Computed values

Calculations on an O atom (bonded to 5 Zn; 2.80 Å from the defect) at an O vacancy with one H 2.9 Å away (charge -1; as H on metal; the missing O was bonded to 4 Zn; the metals nearest to the vacant site are Zn at 1.5 Å, Zn at 1.6 Å, Zn at 1.8 Å, Zn at 2.3 Å and Zn at 3.2 Å) in amorphous indium zinc oxide with an atomic In:Zn ratio of 1:2 with r2SCAN (remark: such values missed their lab check; a learned potential made the glass; it may ionize in a larger cell; metals trap two of the electrons, and in HSE06 such forms are almost never as stable as charge +1) yield a nuclear quadrupole coupling constant C_Q of ¹⁷O of -1.77 MHz and an EFG asymmetry parameter η of 0.58.